Q: What does PBEsol give for SnSi5Ge6 (Cm) (+1% uniaxial strain along [010])?
A: The theoretical electronic band gap is 0.28 eV.